With HSE, we obtain for a Pd_Hf center in monoclinic HfO2 (P2_1/c) (μ_tot(q = 0) = 0 μB, μ_tot(q = -1) = 1 μB) a mass-weighted structural difference ΔQ = (Σ mi ΔR_i²)^½ between charge states 0 and -1 of 2.19 amu^½ Å and a max. atomic displacement, 0/-1 of 0.23 angstrom.